Within DFT-PBEsol, tetragonal In4GaP5 (I-4) is found to have a calculated band gap of 0.8 eV. When Ga0.2In0.8P (alloy, F-43m) is measured, the band gap is 1.54 eV (single crystal, 300 K, direct, absorption).
Within DFT-PBEsol, rhombohedral MgZn4SSe4 (R3m) (in the CdZn4SSe4 lattice) is found to have a calculated band gap of 1.4 eV.
Within DFT-HSE06, orthorhombic GaAlAsSb (Pmm2) (ε_biax = -1.5% in the (001) plane) is found to have a calculated band gap of 0.8 eV.
Within vdW-DF-cx, rhombohedral MoV2C2 (R-3m) (in the ZrV2C2 lattice) is found to have a calculated band gap of 0.0 eV.